Simulation summary

1. monoclinic Tl3Mg2UTe6 (thallium magnesium uranium telluride) in C2/m: r²SCAN+rVV10 average partial charge on thallium by Bader partitioning 0.47 e, average partial charge on magnesium by Bader partitioning 1.64 e, average partial charge on uranium by Bader partitioning 1.75 e, average partial charge on tellurium by Bader partitioning -1.07 e
2. tetragonal Sr2RhPdH6 (strontium rhodium palladium hydride) in I4/mmm: r2SCAN average partial charge on strontium by Bader partitioning 1.47 e, average partial charge on rhodium by Bader partitioning -0.24 e, average partial charge on palladium by Bader partitioning -0.38 e, average partial charge on hydrogen by Bader partitioning -0.39 e
3. tetragonal Ce2SrSe2F4 in I4/mmm: r2SCAN average partial charge on strontium by Bader partitioning 1.72 e, average partial charge on cerium by Bader partitioning 2.01 e, average partial charge on selenium by Bader partitioning -1.17 e, average partial charge on fluorine by Bader partitioning -0.85 e
4. rhombohedral KNaPb2Cl6 (potassium sodium lead chloride) in R3: r²SCAN+rVV10 average partial charge on potassium by Bader partitioning 0.86 e, average partial charge on sodium by Bader partitioning 0.89 e, average partial charge on lead by Bader partitioning 1.34 e, average partial charge on chlorine by Bader partitioning -0.74 e
5. rhombohedral intermetallic BaLa2Ni in R3m: r2SCAN average partial charge on barium by Bader partitioning 0.28 e, average partial charge on lanthanum by Bader partitioning 0.71 e, average partial charge on nickel by Bader partitioning -1.69 e
6. rhombohedral Rb2CdNiCl6 (rubidium cadmium nickel chloride) in R-3m: r²SCAN+U+rVV10 average partial charge on rubidium by Bader partitioning 0.89 e, average partial charge on cadmium by Bader partitioning 1.22 e, average partial charge on nickel by Bader partitioning 1.18 e, average partial charge on chlorine by Bader partitioning -0.70 e
7. trigonal intermetallic CoNi2Cu2 in P-3m1: r2SCAN average partial charge on cobalt by Bader partitioning 0.14 e, average partial charge on nickel by Bader partitioning -0.07 e, average partial charge on copper by Bader partitioning 0.00 e
8. monoclinic C18H24N6NiS4 in C2: r²SCAN+rVV10 average partial charge on nitrogen by Bader partitioning -0.98 e, average partial charge on hydrogen by Bader partitioning 0.08 e, average partial charge on nickel by Bader partitioning 0.77 e, average partial charge on carbon by Bader partitioning 0.16 e, average partial charge on sulfur by Bader partitioning 0.07 e
9. monoclinic intermetallic La2Ir2Zn in C2/c: r2SCAN average partial charge on lanthanum by Bader partitioning 1.39 e, average partial charge on iridium by Bader partitioning -1.38 e, average partial charge on zinc by Bader partitioning -0.02 e
10. tetragonal MnHf4N5 (manganese hafnium nitride) in I4/m: r2SCAN average partial charge on manganese by Bader partitioning 1.25 e, average partial charge on hafnium by Bader partitioning 2.13 e, average partial charge on nitrogen by Bader partitioning -1.96 e
11. monoclinic ReRb2I4Br2 in C2/m: r²SCAN+rVV10 average partial charge on rubidium by Bader partitioning 0.85 e, average partial charge on rhenium by Bader partitioning 1.18 e, average partial charge on iodine by Bader partitioning -0.45 e, average partial charge on bromine by Bader partitioning -0.54 e
12. orthorhombic intermetallic Ba2MgRh2 in Immm: r2SCAN average partial charge on barium by Bader partitioning 1.03 e, average partial charge on magnesium by Bader partitioning 1.32 e, average partial charge on rhodium by Bader partitioning -1.69 e
13. orthorhombic intermetallic Ag2Au3Sn in Cmmm: r2SCAN average partial charge on silver by Bader partitioning 0.20 e, average partial charge on gold by Bader partitioning -0.37 e, average partial charge on tin by Bader partitioning 0.71 e
14. tetragonal intermetallic CaRuIn5 in P4/mmm: r2SCAN average partial charge on calcium by Bader partitioning 1.29 e, average partial charge on ruthenium by Bader partitioning -0.91 e, average partial charge on indium by Bader partitioning -0.08 e
15. C11H7ClFN3O in Cc: r²SCAN+rVV10 average partial charge on carbon by Bader partitioning 0.44 e, average partial charge on hydrogen by Bader partitioning 0.17 e, average partial charge on oxygen by Bader partitioning -1.22 e, average partial charge on nitrogen by Bader partitioning -1.30 e, average partial charge on chlorine by Bader partitioning -0.24 e, average partial charge on fluorine by Bader partitioning -0.69 e
16. cubic Mg2FeH6 (dimagnesium iron hexahydride) in Fm-3m: r2SCAN average partial charge on magnesium by Bader partitioning 1.70 e, average partial charge on iron by Bader partitioning 0.04 e, average partial charge on hydrogen by Bader partitioning -0.57 e